First-principles data

| compound | case | functional | remark | number of s electrons gained within the atom's sphere on introducing the defect |
|---|---|---|---|---|
| a-InGaZnO₄ (low density, 5.53 g/cc) | In atom (with a share of the trapped electrons; neighbours O at 2.16, 2.23, 2.28 and 2.42 Å; nearest metal In at 2.86 Å; 3.99 Å from the defect) at interstitial H (charge -1; as a hydroxyl; nearest metals Zn at 2.5 Å, Zn at 2.5 Å, In at 2.6 Å, Ga at 2.7 Å and Ga at 2.9 Å) | r2SCAN | a learned potential made the glass; metals trap two of the electrons, and in HSE06 such forms are almost never as stable as charge +1 | 0.14 |